r2SCAN with semicore states gives an O atom (bonded to 2 Ga and 1 Zn at 1.84 to 1.91 Å) in amorphous GaZnO_x (Ga/Zn = 2/1) (defect-free, melt-quenched sample 1) (remark: such values missed their lab check; a learned potential made the glass) a ¹⁷O QCC (C_Q) of 5.66 MHz. ωB97X-D3(BJ) gives gaseous MoCl(PMe3)⁻ (quintet, anion of: chloro(trimethylphosphine)molybdenum) a Mo–Cl interatomic distance of 2.387 Å, a Mo–P interatomic distance of 2.412 Å and a ∠Cl–Mo–P of 180 deg. r2SCAN+rVV10//rev-vdW-DF2 gives CHC on Ir(211) (remark: the same calculation in rev-vdW-DF2 missed its lab check) a ΔE_f [CH4(g)/H2(g) reference] of 1.58 eV. RPBE ΔSCF on r2SCAN+rVV10 geometries gives a C atom (bonded to H and 2 C, and to Ni of the surface) of intact adsorbed thiophene on NiSi(010) (clean surface, Pnma indexing, b = shortest axis) (coverage 0.89 × 10¹⁴ cm⁻²) (remark: not checked against measurements; the thin slab distorts; the surface is metastable, as it has a lower form) a core-level C 1s binding-energy shift (relative to C bonded to H and 2 C in gaseous thiophene, after adding the adsorbate-free surface's work function) of -1.21 eV.